First-principles data

A magnesium dopant on an aluminum site paired with copper in an interstitial position (Mg_Al–Cu_i) in α-Al2O3 (space group R-3c) (charge -1, spin 1/2, about C3 symmetry, nucleus: O with 3 Al at 1.79 to 1.88 Å and 1 Cu at 2.14 Å, 2.38 Å from the atom with the most spin, mean of 3 alike) was studied in DD-PBE0 on HSE06 geometries (remark: this charge is never the stable one; the sign means little, as η is near 1), where its quadrupole coupling eQVzz/h of ¹⁷O equals 2.37 MHz.
An indium dopant on a hafnium site paired with a tantalum dopant on a hafnium site (In_Hf–Ta_Hf) in monoclinic HfO2 (charge -1, spin 1/2, about C1 symmetry, nucleus: O with 1 Hf at 2.01 Å, 1 Ta at 2.01 Å and 1 In at 2.24 Å, 2.01 Å from the atom with the most spin) was studied in PBEsol on HSE06 geometries (remark: the sign means little, as η is near 1), where its quadrupole coupling eQVzz/h of ¹⁷O equals 1.14 MHz.
A nitrogen dopant on an oxygen site paired with a titanium dopant on a zirconium site (N_O–Ti_Zr) in m-ZrO2 (charge 0, spin 1/2, on the O site with 3 Zr at a mean 2.09 Å, about C1 symmetry, nucleus: O with 3 Zr at 2.03 to 2.18 Å, 2.82 Å from the atom with the most spin) was studied in r²SCAN on HSE06 geometries (remark: this charge is never the stable one; the sign means little, as η is near 1), where its quadrupole coupling eQVzz/h of ¹⁷O equals -0.78 MHz.
A tin dopant on an yttrium site (Sn_Y) in cubic Y2O3 (space group Ia-3) (charge -2, spin 1/2, on the Y site with 6 O at a mean 2.28 Å, about C3 symmetry, nucleus: O with 3 Y at 2.18 to 2.29 Å and 1 Sn at 2.39 Å, 2.39 Å from the atom with the most spin, mean of 3 alike) was studied in r²SCAN on HSE06 geometries (remark: this charge is never the stable one), where its quadrupole coupling eQVzz/h of ¹⁷O equals -1.76 MHz and its net spin on the atom (in its Voronoi cell) equals 0.031 electrons.
Within r²SCAN on HSE06 geometries, a lanthanum dopant on a hafnium site paired with a magnesium dopant on a hafnium site (La_Hf–Mg_Hf) in Hf1 O4 Zr1 (space group Pc) (polar orthorhombic phase, Hf and Zr in alternate (001) planes, charge 0, spin 1/2, about C1 symmetry, nucleus: O with 2 Zr at 2.09 to 2.10 Å, 1 O at 2.15 Å and 1 Hf at 2.58 Å, with the most spin) (remark: a lower, rearranged state exists) is found to have a quadrupole coupling eQVzz/h of ¹⁷O of -8.86 MHz and a net spin on the atom (in its Voronoi cell) of 0.570 electrons.